With r2SCAN, we obtain for OsGaSr2O6 in Fm-3m a formation energy of -2.29 eV per atom. Calculations on PdMgSr4 in C2/c with r2SCAN yield a formation energy of -0.20 eV per atom. Calculations on Cs2TeOF4 in Cmcm with r2SCAN yield a formation energy of -2.47 eV per atom. Calculations on In5Pd4Ce2 in P21/m with r2SCAN yield a formation energy of -0.72 eV per atom. Calculations on ordered Ta2W0.5Mo2.5 in P4/mmm with r2SCAN yield a formation energy of -0.18 eV per atom. Calculations on La4Pt2In5 in P2/m with r2SCAN yield a formation energy of -0.83 eV per atom. Calculations on Sc7Sb in Fm-3m with r2SCAN yield a formation energy of -0.21 eV per atom. With r2SCAN, we obtain for RhCaGe in P4/nmm a formation energy of -0.82 eV per atom. Calculations on CdYbGe in P-62m with r2SCAN yield a formation energy of -0.60 eV per atom. Calculations on Sc2SiAs in Cmcm with r2SCAN yield a formation energy of -1.20 eV per atom. Calculations on OsZnYb2O6 in C2/m with r2SCAN yield a formation energy of -2.32 eV per atom. With r2SCAN, we obtain for Th2ScNi2 in P4/mbm a formation energy of -0.36 eV per atom.